Calculated properties

LAK run on tetragonal ordered Hf₀.₂₅Ti₀.₇₅S₂ in P4̄m2, No. 115 finished: hole mass (harmonic mean over directions) = 0.352 m_e
GGA-PBEsol run on rhombohedral BaPbCl₆ in R3̄m, No. 166 finished: hole mass (harmonic mean over directions) = 1.577 m_e
r²SCAN run on hexagonal K₆ZnSe₄ in P6₃mc, No. 186 finished: hole mass (harmonic mean over directions) = 1.168 m_e
rSCAN run on Ga4Al3Sb7 in R3m finished: hole mass (harmonic mean over directions) = 0.110 m_e
GGA-PBE run on hexagonal Cs₂TiGe₃O₉ in P6₃/m, No. 176, -1.5% biaxial strain parallel to (0001) finished: hole mass (harmonic mean over directions) = 4.243 m_e, energy relative to the unstrained cell = 2.904 meV/atom, mean in-plane stress, positive in tension = -1.730 GPa
GGA-PBEsol run on tetragonal ordered Sc₀.₆In₀.₂Al₀.₂N in I4mm, No. 107, +1% biaxial strain parallel to (110) (remark: doubtful: the gap is so narrow that the bands may be inverted) finished: hole mass (harmonic mean over directions) = 0.339 m_e
PW91 run on orthorhombic PbHg₂SeTe₂ in Imm2, No. 44, in the PbCd₂SeTe₂ lattice (remark: doubtful) finished: hole mass (harmonic mean over directions) = 0.290 m_e
optB86b-vdW run on orthorhombic RbOH in Cmcm, No. 63, strained +1.5% in shear between [010] and [001] finished: hole mass (harmonic mean over directions) = 1.924 m_e
rev-vdW-DF2 run on h-BN in P6₃/mmc, No. 194, uniaxial [11̄00] strain of -1.6% (remark: doubtful) finished: hole mass (harmonic mean over directions) = 1.141 m_e
GGA-PBE run on orthorhombic ordered Ca₀.₅Sr₀.₅ZrO₃ in Pmm2, No. 25 (remark: doubtful) finished: hole mass (harmonic mean over directions) = 1.819 m_e
GGA-PBE run on orthorhombic Zn₃SSe₂ in Cmc2₁, No. 36, -4.5% biaxial strain parallel to (100) finished: hole mass (harmonic mean over directions) = 0.324 m_e
vdW-DF-cx run on monoclinic Sn₅O₆ in P2₁/c, No. 14 finished: hole mass (harmonic mean over directions) = 0.792 m_e
DFT-LDA run on tetragonal In₂AlSb₃ in I4̄m2, No. 119 (remark: doubtful: the gap is so narrow that the bands may be inverted) finished: hole mass (harmonic mean over directions) = 0.052 m_e
LAK run on trigonal Mg₃Zn₃SSe₅ in P3m1, No. 156, in the Cd₃Zn₃SSe₅ lattice finished: hole mass (harmonic mean over directions) = 0.539 m_e
GGA-PBE run on tetragonal Cd₂MgSSe₂ in I4̄m2, No. 119 finished: hole mass (harmonic mean over directions) = 0.324 m_e, shear modulus (Hill average) = 16.10 GPa, Young's modulus (Hill average) = 43.39 GPa, elastic constant C11 = 74.58 GPa, elastic constant C12 = 27.20 GPa
PBE+D3 run on trigonal ordered In₀.₇₅Ga₀.₂₅Se in P3m1, No. 156, uniaxial [112̄0] strain of +2% (remark: doubtful: the gap is so narrow that the bands may be inverted) finished: hole mass (harmonic mean over directions) = 0.087 m_e